According to r2SCAN+D4, SbCl3F2 (I4, #79) has a ρ_calc of 2.98 g/cc and a formation energy ΔE_cp relative to the most competing phases of 5 meV atom⁻¹.
At the G₀W₀@r2SCAN level, vacancy-ordered double perovskite HfRb2Br6 shows a calculated smallest vertical QP gap minus fundamental QP gap (G₀W₀ without e–h interaction) of 0.00 eV.
At the PBEsol+U+V level, Mn4AsBr5 (Cm, #8) (element: Mn) shows an average linear-response Hubbard U of 5.27 eV, a mean extended Hubbard parameter V for metal–ligand pairs (linear response) of 0.05 eV and a d-projected weight at the valence-band maximum (VBM) within PBEsol+U+V of 11 %.
According to DFT (PBE), CoPS (Pca21, #29) has a ρ_calc of 5.10 g/cc, a formation energy ΔE_cp relative to the most competing phases of -97 meV atom⁻¹ and a cohesive energy of 4.44 eV atom⁻¹. In the lab, CoPS (pyrite-type derivative, tetragonal) shows a density of 5.08 g/cm³ (298 K, X-ray density).